First-principles data

Calculations on ZnSnF$_{6}$(01$\bar{1}$2) on Ho$_{2}$O$_{3}$(100) with r2SCAN+rVV10 with HSE06 band edges (remark: 4f levels left out) yield a VBO (ZnSnF$_{6}$ − Ho$_{2}$O$_{3}$) of -3.48 eV and a CBO (ZnSnF$_{6}$ − Ho$_{2}$O$_{3}$) of -2.69 eV.
With r2SCAN+rVV10 with HSE06 band edges, we obtain for InP(110) on CsGeI$_{3}$(11$\bar{2}$0) a VBO (InP − CsGeI$_{3}$) of -1.77 eV and a CBO (InP − CsGeI$_{3}$) of -1.46 eV.
With r2SCAN+rVV10 with HSE06 band edges, we obtain for SnSe(100) (Pnma) on NaBiO$_{3}$(0001) a VBO (SnSe − NaBiO$_{3}$) of 2.76 eV and a CBO (SnSe − NaBiO$_{3}$) of 1.11 eV.
Calculations on AlInP$_{2}$(112) [zincblende (110)] on ZnSnP$_{2}$(110), coincidence cell 2 with r2SCAN+rVV10 with HSE06 band edges (remark: not checked against measurements) yield a VBO (AlInP$_{2}$ − ZnSnP$_{2}$) of -0.31 eV and a CBO (AlInP$_{2}$ − ZnSnP$_{2}$) of 0.16 eV.
Calculations on I-42d MgGeAs2(110) on I-42d AgInS2(110) with r2SCAN+rVV10 with HSE06 band edges (remark: not checked against measurements) yield a VBO (MgGeAs$_{2}$ − AgInS$_{2}$) of 0.67 eV and a CBO (MgGeAs$_{2}$ − AgInS$_{2}$) of 0.73 eV.
Calculations on Al$_{4}$C$_{3}$(0001) on MgGeN$_{2}$(010) with r2SCAN+rVV10 with HSE06 band edges yield a VBO (Al$_{4}$C$_{3}$ − MgGeN$_{2}$) of 1.58 eV and a CBO (Al$_{4}$C$_{3}$ − MgGeN$_{2}$) of -0.44 eV.
Calculations on AlSb(100) on CuAlTe$_{2}$(001), coincidence cell 4 with HSE06 hybrid DFT (remark: not checked against measurements) yield a VBO (AlSb − CuAlTe$_{2}$) of -0.08 eV and a CBO (AlSb − CuAlTe$_{2}$) of -0.64 eV.
Calculations on I-42d AgGaS2(101) on I-42d CuAlSe2(101) with r2SCAN+rVV10 with HSE06 band edges (remark: not checked against measurements) yield a VBO (AgGaS$_{2}$ − CuAlSe$_{2}$) of -0.53 eV and a CBO (AgGaS$_{2}$ − CuAlSe$_{2}$) of -0.57 eV.
Calculations on WS$_{2}$(0001) on GdScO$_{3}$(110) with r2SCAN+rVV10 with HSE06 band edges (remark: 4f levels left out) yield a VBO (WS$_{2}$ − GdScO$_{3}$) of 0.48 eV and a CBO (WS$_{2}$ − GdScO$_{3}$) of -4.30 eV.
Calculations on MoSe$_{2}$(0001) on Ge(100) with r2SCAN+rVV10 with HSE06 band edges yield a VBO (MoSe$_{2}$ − Ge) of -0.95 eV and a CBO (MoSe$_{2}$ − Ge) of -0.22 eV.
With r2SCAN+rVV10 with HSE06 band edges, we obtain for SiO$_{2}$(101) (I$\bar{4}$2d) on AlTaO$_{4}$(010) a VBO (SiO$_{2}$ − AlTaO$_{4}$) of -1.19 eV and a CBO (SiO$_{2}$ − AlTaO$_{4}$) of 1.65 eV.
With r2SCAN+rVV10 with HSE06 band edges, we obtain for c-BN(100) on In$_{2}$Ge$_{2}$O$_{7}$(010) a VBO (BN − In$_{2}$Ge$_{2}$O$_{7}$) of 2.46 eV and a CBO (BN − In$_{2}$Ge$_{2}$O$_{7}$) of 4.38 eV.